Computed values

Q: What does RPBE give for diffusion of the Al self-interstitial along the Σ7 (321)[-111] symmetric tilt grain boundary in CsCl-type RuAl (remark: not checked against measurements; the defect's lowest form includes an antisite, and might come apart)?
A: The defect segregation energy with respect to bulk RuAl (negative = bound) is -3.82 eV.